{"compound": "H2S on α-cristobalite SiO2(101) with 4.9 F/nm²", "system": "molecularly adsorbed at 0.61 per nm²", "method": "rev-vdW-DF2//r2SCAN+rVV10", "remark": "not checked against measurements", "Ead (negative values indicate attraction to the surface) [eV]": -0.21}